First-principles data

With PBEsol, we obtain for tetragonal CoCuIn2 (space group P4/mmm) (remark: not the ground state) a formation enthalpy of 0.09 eV atom⁻¹.

Calculations on tetragonal Ag7MnAs4 (space group P-42m) with PBEsol (remark: doubtful: it includes the strain energy of another functional's geometry) yield a formation enthalpy of 0.20 eV atom⁻¹.

Calculations on monoclinic Mg3CdZn2O6 (space group Cm) with PBE yield a formation enthalpy of -1.96 eV atom⁻¹.

With PBEsol, we obtain for a nanosheet of HfSnTe4 (remark: doubtful: it includes the strain energy of another functional's geometry) a formation enthalpy of -0.38 eV atom⁻¹.